Calculated properties

Task: estimate the DFT-r2SCAN result for the (11-21) surface of NaGeN [P63mc] (remark: may be polar).
Answer: surface energy 0.87 J m-2

Q: What does DFT-HSE06 give for BiScTe3 [R3m]?
A: The calculated energy gap is 1.51 eV.

Task: estimate the DFT-r2SCAN result for a neutral vacancy on the nitrogen sublattice in CeVN2 [Pmmn].
Answer: vacancy-induced change in total magnetic moment 0.00 μ_B

When NdIr2 (Fd-3m) is measured, the saturation moment per atom is 0.49 μB (cubic Laves).
Q: What does DFT-PBEsol give for NdIr2 [Fd-3m] (remark: 4f moments left out)?
A: The total magnetic moment per atom is 0.00 μ_B/atom.

Experimentally, Cu2MgSiSe4 (Pmn21) has a density of 4.676 g/cm³ (orthorhombic, single crystal, calculated from X-ray cell).
Task: estimate the DFT-r2SCAN result for wurtzite-stannite Cu2MgSiSe4.
Answer: crystal density 4.68 g cm⁻³, ΔE vs. competing phases 14 meV per atom and cohesive energy per atom 3.68 eV per atom

Measurements on LiInS2 (Pna21) find a density of 3.54 g/cm³ (orthorhombic).
Task: estimate the r2SCAN+rVV10 result for LiInS2 [Pna21].
Answer: crystal density 3.43 g cm⁻³, ΔE vs. competing phases -48 meV per atom and cohesive energy per atom 3.72 eV per atom

Task: estimate the r2SCAN (on a learned potential's structures, which DFT didn't relax again where its forces were small, with any size correction from that potential's own relaxations) result for In4Sb2O9 [Pbam] (ion: Cu, by: interstitial, directions: 1).
Answer: copper interstitial migration energy along the most favorable pathway 0.57 eV

Q: What does r2SCAN+rVV10 give for OsGa3 [P42/mnm]?
A: The bulk modulus B0 is 140 GPa.